Simulation summary

With r2SCAN, we obtain for Al_Zn (8-fold site) in Co1 Sc5 Zn4 [P4/mmm] (substituted fraction x = 1/16) a lattice constant a of 3.288 Å, a lattice constant c of 16.62 Å, a mean distance from the doped site to its 8 nearest neighbours of 2.908 Å and a change in volume per atom of 0.299 %.